AgAu3Hg4Se2S2 (P1) was studied in SOGGA (remark: doubtful: it includes the strain energy of another functional's geometry), where its energy of mixing from AgAu3Hg4S4 and AgAu3Hg4Se4 in the P-1 structure equals 1.014 meV/atom.